Crystal & Space group & Method & Result \\
\hline
rhombohedral CoGeTe3 & R-3, rhombohedral & r2SCAN+rVV10 & in-plane (ab) hole effective mass 1.6 m_0; c-axis hole effective mass 0.32 m_0 \\
tetragonal GaGeLa & I41md, tetragonal & r2SCAN & volumetric mass density 6.65 g/cm^3 \\